crystal & system & functional & remark & bond length N-N (the shortest at the defect) [Å] & mean distance from B to 3 N neighbours (for the defect's B) [Å] \\
\hline
AlN (aluminum nitride) & N_i-B_Al pair, charge +3, Cs symmetry & HSE06 at r2SCAN's lattice & the structure may be metastable in r2SCAN & 1.271 & 1.460 \\